Compound & Case & Method & Remark & Result \\
\hline
Q³ α-cristobalite SiO$_2$(101) surface (4.9 SiOH nm⁻²) & band of the bend of OH bonded to Si (mixed with the Si-O stretch of OH bonded to Si; motion of the slab's own bonds; 2 modes per cell) at the reacting site before the step O-H* + MoCl5 → O-MoCl4* + HCl, simulation cell of 1.6 nm² & r²SCAN+rVV10 & such values missed their lab check in r2SCAN+rVV10 & harmonic vibrational frequency (intensity-weighted average) 984 cm-1 \\
clean Mo(110) surface & band of the symmetric Mo-N stretch of N bonded to two C and two Mo (mixed with the motion of the slab's own bonds; one mode per cell) at the reacting site after the step SiMe3(NMe2) → SiMe3* + NMe2*, simulation cell of 1.1 nm² & DFT-PBEsol & such values missed their lab check in r2SCAN+rVV10; the product may have lower forms & harmonic frequency ω 313 cm-1 \\
bare Ru(0001) & gain peak (mostly the umbrella of CH3 bonded to C) in the infrared difference spectrum (after less before, reacting groups only, field normal to the surface, 20 cm-1 line width) of the step ZnEt2 → ZnEt* + Et*, 1.0 nm² cell & r²SCAN+rVV10 & such values missed their lab check in r2SCAN+rVV10; the product may have lower forms & harmonic frequency ω 1391 cm-1 \\
amorphous Si$_3$N$_4$ with surface NH$_2$ (4.3 nm⁻²) and NH (4.3 nm⁻²) & band of the bend of NH bonded to Hf and Si (mixed with the Si-N stretch of NH bonded to Hf and Si; Hf-N stretch of NH bonded to Hf and Si; one mode per cell) at the reacting site after the step N-H* + HfCl4 → N-HfCl3* + HCl, simulation cell of 1.2 nm² & rev-vdW-DF2 & such values missed their lab check in r2SCAN+rVV10; one small patch, and a learned potential made the glass; the product may have lower forms & harmonic frequency ω 921 cm-1 \\
a-InGaZnO$_4$ surface at a coverage of 6.9 OH/nm² & band of the O-H stretch of weakly hydrogen-bonded OH bonded to Ga and In (one mode per cell) at the reacting site after the step O-H* + Si2Cl6 → O-Si(SiCl3)Cl2* + HCl (SiCl3 = trichlorosilyl), simulation cell of 1.2 nm² & DFT-PBEsol & such values missed their lab check in r2SCAN+rVV10; one small patch, and a learned potential made the glass; the product may have lower forms & harmonic frequency ω 3535 cm-1 \\
a-HfO$_2$ surface at a coverage of 6.7 OH/nm² & loss peak (mostly the O-H stretch of weakly hydrogen-bonded OH bonded to two Hf; the lower in wavenumber of 2 such) in the infrared difference spectrum (after less before, reacting groups only, field normal to the surface, 20 cm-1 line width) of the step O-H* + O-HfCl3* → (O)2HfCl2* + HCl (earlier: HfCl4 binds at O-H and loses Cl as HCl), simulation cell of 1.2 nm² & r²SCAN+rVV10 & such values missed their lab check in r2SCAN+rVV10; one small patch, and a learned potential made the glass; the product may have lower forms & harmonic frequency ω 3674 cm-1 \\
clean GaAs(110) & band of the antisymmetric C-H stretch of CH3 bonded to N (the higher in wavenumber of 2 such; 2 modes per cell) at the reacting site after the step SiMe3(NMe2) → SiMe3* + NMe2*, simulation cell of 1.4 nm² & rev-vdW-DF2 & the product may have lower forms & harmonic vibrational frequency (intensity-weighted average) 2977 cm-1 \\